Calculated properties

According to LAK with a full core hole on r²SCAN geometries, an O atom (neighbours Ga at 1.87 Å (which has 4 O), Zn at 1.90 Å (4 O), In at 2.10 Å (5 O)) in glassy InGaZnO4 (defect-free, quenched sample 2, 1 eV broadening, energy scale calibrated to ZnO's measured peak) (remark: not checked against measurements; a learned potential made the glass) has an O K-edge XANES peak height (absolute cross section, peak 1 of 2) of 0.80 Mb and a σ_abs at O K-edge peak 2 of 2 of 1.01 Mb.